{"formula": "trigonal SnSi3", "sg": "P3m1", "case": "using the GeSi3 cell parameters", "xc": "PBE", "N(E) within ~0.2 eV of EF [states/eV per atom]": 0.117}
{"formula": "rhombohedral GaInO3", "sg": "R3m", "xc": "PBEsol", "hole conductivity effective mass (directional harmonic mean) [m_0]": 2.291}
{"formula": "B2 MnZn", "sg": "Pm-3m", "case": "-0.8% biaxial strain parallel to (001)", "xc": "RPBE", "net magnetization [μB/atom]": 0.00}
{"formula": "hafnium disulfide", "case": "two-dimensional structure, uniaxial strain εyy = +1.5%, y in-plane and ⊥ shortest lattice vector", "xc": "MACE-MPA-0 (machine-learned potential)", "lowest Γ-point phonon frequency excluding acoustic modes (imaginary reported as negative) [cm-1]": 151.9}
{"formula": "CrB-type YGe", "sg": "Cmcm", "xc": "PET-OMat-S (machine-learned potential)", "volume [Å3/atom]": 23.0}
{"formula": "Hf2TaC3", "sg": "C2/m", "case": "C2/m order with 50% unlike pairs", "xc": "MACE-MPA-0 (machine-learned potential)", "volume [Å3/atom]": 12.0}
{"formula": "La3FeAl2O9", "sg": "P4/mmm", "case": "+3% uniaxial strain along [001], other dimensions held", "xc": "PBE", "nearest-neighbor distance averaged over all atoms [angstrom]": 2.068, "shortest center-to-vertex distance in the O coordination polyhedron [angstrom]": 1.908, "longest O–neighbour distance in the first coordination sphere [angstrom]": 2.097}
{"formula": "tetragonal PdCdInZn", "sg": "P4mm", "xc": "PBEsol", "N(E) within ~0.2 eV of EF [states/eV per atom]": 0.269, "average Fermi velocity [10⁵ m/s]": 9.867}